DFT results

Silver replacing magnesium (AgMg) in wurtzite-derived Mg<sub>2</sub>N<sub>3</sub>P (1 out of 16) was studied in TM, where its total magnetic moment per cell equals 0.999 μ_B and its maximum local spin moment equals 0.240 μ_B.